Simulation summary

ordered Zr0.5Ti0.5VN2 (space group R3m), nitrogen-site oxygen (site 4 of 8), doped with 12.5% oxygen by MVS -> density of states within about 0.4 eV of the Fermi energy 0.600 states/eV per atom